compound & space group & system & functional & remark & result \\
\hline
Mg4PtSn & R-3m & - & DFT (LDA) & doubtful: it includes the strain energy of another functional's geometry & E$_{form}$ -0.4 eV per atom \\
Mg$_{4}$La$_{2}$AuAg & Amm2 & - & DFT (PBEsol) & - & frequency of the lowest Γ-point optical mode (negative values denote imaginary frequencies) 59.41 cm^-1 \\
ordered Hg$_{0.5}$Zn$_{0.5}$S(110) & Pmn2$_{1}$ & 10.6 Å thick film & MS1 & - & electron affinity χ 4.8 eV \\
Y$_{2}$Rh$_{3}$Cu & R$\bar{3}$m & substitutional Ni on the Cu site, substituted fraction x = 1/4 & DFT (PBEsol) & - & density of states within about 0.4 eV of the Fermi energy 0.747 states/eV per atom \\
V2TiO5 & Cmcm & - & DFT (PBEsol) & - & net magnetic moment μ 0.5 μ_B/atom \\
Sc$_{2}$PtPd & Fm$\bar{3}$m & neutral Pd antisite on the Sc site, 32-atom supercell & TM & - & density of states within about 0.4 eV of the Fermi energy 0.600 states/eV per atom \\
NiAuSn$_{2}$(100) & Pmmn & 7.7 Å thick film & HSE03 & - & work function φ 4.4 eV \\
ZrOTe & P4/nmm & two-dimensional crystal, 1 monolayer & r²SCAN+rVV10 & - & harmonic average of the effective mass of holes over crystal directions 0.323 m0 \\
Au$_{5}$Ag & Amm2 & neutral H interstitial, 36-atom supercell & DFT (PBEsol) & - & density of states within about 0.4 eV of the Fermi energy 0.290 states/eV per atom \\
Sc$_{2}$SbSe & P$\bar{6}$m2 & - & mBEEF & - & density of states within about 0.2 eV of the Fermi energy 0.437 states/eV per atom; Fermi velocity averaged over the Fermi surface 4.406 10⁵ m/s \\
Cd$_{2}$Zn$_{5}$HgS$_{2}$Te$_{6}$ & Amm2 & - & DFT (r2SCAN) & - & mixing energy relative to CdHg$_{3}$STe$_{3}$ and CdZn$_{3}$STe$_{3}$ in the Pmm2 structure 2.789 meV/atom \\
Ti$_{2}$Nb$_{3}$N$_{5}$ & I4/mmm & - & hybrid DFT (HSE06) & - & calculated energy gap 0.0 eV \\
Ti$_{2}$NbCo$_{6}$Al$_{3}$ & Pmm2 & substitutional Ta on the Ti site (next to 4 Al and 8 Co), substituted fraction x = 1/8 & DFT (PBEsol) & - & substitution energy 0.9 eV \\
Rb$_{2}$KRhCl$_{6}$ & P$\bar{3}$m1 & substitutional S on the Cl site, substituted fraction x = 1/18 & N12 & - & calculated HOMO-LUMO gap 0.157 eV \\
Bi$_{2}$Sb$_{2}$S$_{3}$Te$_{3}$ & - & substitutional Zr on the Bi site in a sheet, substituted fraction x = 1/4 & r²SCAN+rVV10 & doubtful & work function φ 4.3 eV \\
V3Mo2Cr4 & P-3m1 & - & N12 & doubtful: it includes the strain energy of another functional's geometry & E$_{form}$ -0.1 eV per atom \\
LaAuGaAl$_{2}$ & Imm2 & - & DFT (LDA) & - & density of states within about 0.2 eV of the Fermi energy 0.271 states/eV per atom \\
Mg7Sn & I4/mmm & (100) surface, 11.2 Å film & MACE-MPA-0 (machine-learned potential) & - & specific surface energy 0.6 J/m^2 \\
Eu5Pd2 & C2/c & - & DFT (r2SCAN) & - & E$_{form}$ -0.5 eV per atom \\
ordered WS$_{1.5}$Te$_{0.5}$ & C2/m & two-dimensional crystal, 1 monolayer & r²SCAN+D3(BJ) & - & mean nearest-neighbour distance 2.455 angstrom; height difference Δz between the highest and lowest atoms 3.498 angstrom; a-axis length 3.261 angstrom; lattice parameter b 5.609 angstrom \\
NbWV$_{2}$S$_{5}$Te$_{3}$ & Pm & - & DFT (r2SCAN) & doubtful: it includes the strain energy of another functional's geometry & mixing energy relative to W$_{2}$V$_{2}$S$_{5}$Te$_{3}$ and Nb$_{2}$V$_{2}$S$_{5}$Te$_{3}$ in the Pm structure 0.137 meV/atom \\
ZrNb$_{2}$N$_{3}$ & R32 & neutral vacant Zr site, 48-atom supercell & r²SCAN+D3(BJ)-ATM+SOC & - & density of states within about 0.4 eV of the Fermi energy 0.319 states/eV per atom \\
magnesium pyrovanadate(110) & C2/m & 15.1 Å thick film & hybrid DFT (HSE06) & - & calculated energy gap 4.4 eV \\
A15 Nb3Pt & Pm-3n & Rh substituting for Pt, 1 in 8 & DFT (PBEsol) & - & density of states within about 0.4 eV of the Fermi energy 1.081 states/eV per atom \\
Sn$_{5}$Se$_{5}$S(100) & C2/m & 12.2 Å thick film & HSE12s & - & work function φ 5.3 eV \\
LaRh$_{2}$B$_{2}$N & I4/mmm & - & r²SCAN+SOC & - & density of states within about 0.4 eV of the Fermi energy 0.166 states/eV per atom \\
Sc$_{8}$CdAg$_{3}$ & C2/m & - & MACE-MPA-0 (machine-learned potential) & - & volume 23 A^3/atom \\
Cs$_{2}$Cu$_{3}$SnF$_{12}$ & R$\bar{3}$m & neutral vacant Cu site, 36-atom supercell & r²SCAN+D3(BJ) & not the ground state; doubtful: the moment doesn't fit the electron count, so bands are partly filled on this k-mesh & calculated maximum gap around the Fermi energy 1.752 eV; calculated HOMO-LUMO gap 0.000 eV \\
Y$_{2}$ZnSn(001) & P2$_{1}$/m & 7.9 Å thick film & DFT (LDA) & doubtful: it includes the strain energy of another functional's geometry & specific surface energy 1.4 J/m^2 \\
Ti$_{3}$TaIn$_{2}$ & P4/mmm & - & PET-OMat-S (machine-learned potential) & - & frequency of the lowest Γ-point optical mode (negative values denote imaginary frequencies) 88.74 cm^-1 \\
CdZn$_{3}$S$_{3}$Se & Pma2 & substitutional In on the Cd site, substituted fraction x = 1/4 & DFT (PBEsol) & - & substitution energy 1.3 eV \\
TiMn2Al & Fm-3m & In substituting for Al, 1 in 8 & rMS-RPBEl & doubtful: it includes the strain energy of another functional's geometry & substitution energy 1.3 eV \\